Computed values

When one NO molecule in non-crystalline As2Se3 (at one cell's lowest site, centred 3.03 Å from the nearest atom of the undisturbed glass, closest contact N to As 2.83 Å) is calculated with r²SCAN+rVV10 (remark: not checked against measurements; a learned potential made the glass; the search can miss sites where the gas takes an electron or reacts), the incorporation energy relative to the isolated gas species (negative if bound) is -0.34 eV and the zero-point energy correction to the solution energy is 0.03 eV. We ran RPBE on r²SCAN geometries on a Na_i center in VN (P-6m2, no. 187) (remark: not checked against measurements; a structure wasn't relaxed in its final electronic state) and found that its dissolution energy of Na, referenced to bulk Na is 11.55 eV.